DFT results

At the PBEsol level, rhombohedral Ca2 Ge1 Hg3 in R-3m shows an electronic density of states near the Fermi level (within about 0.2 eV) of 0.445 states/eV per atom.

According to PBE, monoclinic Ge1 Ni1 Pt3 Si3 in Pm has an electronic density of states near the Fermi level (within about 0.2 eV) of 0.283 states/eV per atom.

At the r2SCAN level, zinc-blende FeN in F-43m (remark: doubtful) shows an electronic density of states near the Fermi level (within about 0.2 eV) of 0.550 states/eV per atom and a Fermi velocity averaged over the Fermi surface of 4.074 10⁵ m/s.

According to PW91+U, tetragonal La1 O2 S1 Ti1 in P4/mmm has an electronic density of states near the Fermi level (within about 0.2 eV) of 0.383 states/eV per atom.